DFT results

Si(111):H with one H per top Si, etch step (*Si)GeCl3 + HF(g) → *SiH + GeCl3F(g) (HF breaking the last Ge-Si back bond), 1.15 nm² supercell | transition-state theory on HSE06-D3(BJ)//r2SCAN+rVV10 (remark: r2SCAN+rVV10 missed its lab check on barriers) | lg(r/s⁻¹) per free surface site at 25 °C, starting from the gas at a pressure of 1 Torr: -34.4 | lg(r/s⁻¹) per free surface site at 250 °C, starting from the gas at a pressure of 1 Torr: -18.5 | lg(r/s⁻¹) per free surface site at 600 °C, starting from the gas at a pressure of 1 Torr: -9.8 | log10 of the surface reaction rate constant in s⁻¹ at 25 °C, from the adsorbed state: -28.7 | log10 of the surface reaction rate constant in s⁻¹ at 250 °C, from the adsorbed state: -11.4
F-covered α-cristobalite SiO₂(101), 4.9 F per nm², ligand transfer F* + SiHCl(CH3)2 → Cl* + SiHF(CH3)2, which hands Cl to a top Si atom (originally bonded to 3 O and 1 F), 1.63 nm² supercell | transition-state theory on rev-vdW-DF2//r2SCAN+rVV10 (remark: r2SCAN+rVV10 missed its lab check on barriers) | lg(r/s⁻¹) per free surface site at 150 °C, starting from the gas at a pressure of 1 Torr: -17.3 | lg(r/s⁻¹) per free surface site at 250 °C, starting from the gas at a pressure of 1 Torr: -13.9 | lg(r/s⁻¹) per free surface site at 350 °C, starting from the gas at a pressure of 1 Torr: -11.5 | log10 of the surface reaction rate constant in s⁻¹ at 150 °C, from the adsorbed state: -9.4 | log10 of the surface reaction rate constant in s⁻¹ at 250 °C, from the adsorbed state: -5.4 | log10 of the surface reaction rate constant in s⁻¹ at 350 °C, from the adsorbed state: -2.6
Si₀.₅Ge₀.₅(001) 2×1 surface with spectator H adatoms away from the reaction site, its in-plane lattice fixed to that of Si (−2.0% strain), reaction Si2H6(g) → SiH3* + SiH3* (dissociative adsorption; SiH3 goes to the Si atom and SiH3 to the Ge atom) at the two atoms of one dimer (bare Si and bare Ge), 2.36 nm² supercell | transition-state theory on HSE06-D3(BJ)//r2SCAN+rVV10 (remark: r2SCAN+rVV10 missed its lab check on barriers; one random arrangement of the alloy) | log rate (base 10, s⁻¹ per free site) with the gas at 1 Torr as the initial state, at 400 °C: 1.3 | log rate (base 10, s⁻¹ per free site) with the gas at 1 Torr as the initial state, at 600 °C: 1.5 | log rate (base 10, s⁻¹ per free site) with the gas at 1 Torr as the initial state, at 800 °C: 1.7 | log rate (base 10, s⁻¹ per free site) with the gas at 1 Torr as the initial state, at 1000 °C: 1.8 | log10 of the surface reaction rate constant in s⁻¹, starting from the adsorbed state, at 400 °C: 6.9 | log10 of the surface reaction rate constant in s⁻¹, starting from the adsorbed state, at 600 °C: 8.1